| Formula | Symmetry | Method | Net magnetic moment [μB per atom] |
|---|---|---|---|
| VScO₂Cl₂ | Pmm2 | r2SCAN+D3(BJ) | 0.33 |